First-principles data

the reaction AlFI2* → AlI2* + F* on Al/Rh-terminated RhAl(110) by harmonic transition-state theory on RPBE//rev-vdW-DF2 (remark: a pose with a barely broken bond is lower; only an estimate, as no saddle converged) => log10 of the backward rate constant in site⁻¹ s⁻¹ at 300 °C and unit coverages 11.0